DFT-LDA gives a sheet of InSe (+2% biaxial strain in its plane) (remark: without LO-TO splitting) a top zone-centre optical mode of 227 cm^-1.